Computed values

According to ωB97M-V with measured sublimation enthalpies and rev-vdW-DF2's formation energy of the solid, the reaction 1/2 [ScCl3]2(g) + 5/6 Si3H8(g) → ScSi(s) + 3/2 SiCl2(g) + 10/3 H2(g) (remark: this method missed its lab check) has a reaction enthalpy at 298 K of 2.72 eV.
According to CCSD(T) with measured sublimation enthalpies, the reaction WOCl4(g) + CH3OH(g) → W(s) + CO(g) + 1/2 O2(g) + 4 HCl(g) has a reaction enthalpy at 298 K of 4.04 eV.
According to CCSD(T) with measured sublimation enthalpies and rev-vdW-DF2's formation energy of the solid, the reaction TiCpCl3(g) + 7/4 Si2H6(g) → TiSi2(s) + 3/2 SiCl2(g) + 5/2 C2H2(g) + 21/4 H2(g) has a reaction enthalpy at 298 K of 6.57 eV.
According to CCSD(T) with measured sublimation enthalpies and rev-vdW-DF2's formation energy of the solid, the reaction 1/2 [Cu(Me-amd)]2(g) + 7/2 [AlH(CH3)2]2(g) → CuAl2(s) + Al(Me-amd)(CH3)2(g) + 4 Al(CH3)3(g) + 7/2 H2(g) (Me-amd: N,N'-dimethylacetamidinate) has a reaction enthalpy at 298 K of 0.08 eV.
According to ωB97M-V with measured sublimation enthalpies, the reaction Ru(PhEt)(chd)(g) + 5/2 CH3OH(g) → Ru(s) + 7 C2H4(g) + 5/2 CO(g) (PhEt: ethylbenzene, chd: 1,3-cyclohexadiene) (remark: this method missed its lab check) has a reaction enthalpy at 298 K of 3.81 eV.
At the ωB97M(2) with measured sublimation enthalpies level, the net reaction MoOCl₄ (gas) + 2 Al(CH₃)₃ (gas) ⟶ Mo (solid) + 2 Al(CH₃)Cl₂ (gas) + CO (gas) + 3 CH₄ (gas) (remark: the same calculation in ωB97M-V missed its lab check) shows a reaction enthalpy at 298 K of -5.06 eV.
At the ωB97M(2) with measured sublimation enthalpies level, the reaction Ni(EtCp)2(g) + 5/3 (CH3)2NNH2(g) → Ni(s) + 7 C2H4(g) + 10/3 HCN(g) (remark: the same calculation in ωB97M-V missed its lab check) shows a reaction enthalpy at 298 K of 5.87 eV.
At the CCSD(T) with measured sublimation enthalpies level, the reaction Al(C2H5)3(g) + 1/3 [CuCl]3(g) → Cu(s) + Al(C2H5)2Cl(g) + 1/2 C2H4(g) + 1/2 C2H6(g) shows a reaction enthalpy at 298 K of -1.08 eV.
At the ωB97M(2) with measured sublimation enthalpies and rev-vdW-DF2's formation energy of the solid level, the reaction 1/3 Ru3(CO)12(g) + Al(CH3)3(g) → RuAl(s) + 3/2 C2H6(g) + 4 CO(g) (remark: the same calculation in ωB97M-V missed its lab check) shows a reaction enthalpy at 298 K of 0.54 eV.
At the ωB97M(2) with measured sublimation enthalpies level, the reaction Co(CH2CHCH2)(CO)3(g) + 3/8 (CH3)3CNH2(g) → Co(s) + 3/8 CH3C(CH2)NH2(g) + 13/8 CH2CCH2(g) + 3/2 CO2(g) (remark: the same calculation in ωB97M-V missed its lab check) shows a reaction enthalpy at 298 K of 4.25 eV.
At the CCSD(T) with measured sublimation enthalpies level, the reaction Ir(CH2CHCHCH2)Cp(g) + 10 H2O(g) → Ir(s) + CH2CHCHCH2(g) + 5 CO2(g) + 25/2 H2(g) shows a reaction enthalpy at 298 K of 3.52 eV.
At the CCSD(T) with measured sublimation enthalpies and rev-vdW-DF2's formation energy of the solid level, the reaction 2 MoOCl4(g) + Si2H6(g) → MoSi2(s) + MoO2Cl2(g) + 3 Cl2(g) + 3 H2(g) shows a reaction enthalpy at 298 K of 2.65 eV.